Computed values

Ni5PtB6 [Cm] by PET-OMat-S (machine-learned potential) → atomic volume 9 Å3/atom
Hg2Zn3S2Te3 [R3m] by GGA-PBEsol → atomic volume 27 Å3/atom
AgSbO2 [C2/c] by MACE-MPA-0 (machine-learned potential) (remark: doubtful: it relaxed to a cell whose proportions differ from the given one's by over 8%) → atomic volume 19 Å3/atom
In4P3N [Cm] by GFN1-xTB (tight binding) → atomic volume 24 Å3/atom
InAl2NAs2 [Cm] by MS-B86bl → atomic volume 20 Å3/atom
τ-MnAl, +1% uniaxial strain along [100] by r²SCAN → atomic volume 13 Å3/atom
Y3Si2 [P4/mbm] by HISS → atomic volume 24 Å3/atom
Zr6RhNi [Pm-3] by r²SCAN+rVV10 → atomic volume 19 Å3/atom
W4S5Se3 [P3m1] by r²SCAN+D3(BJ) → atomic volume 19 Å3/atom
In2AlSb3 [P3m1] by r²SCAN → atomic volume 33 Å3/atom
Ta6O [C2/m], at 15 GPa by MACE-MPA-0 (machine-learned potential) → atomic volume 16 Å3/atom
TiAl3-type Pd3In, +0.75% uniaxial strain along [110] by HSE06 → atomic volume 16 Å3/atom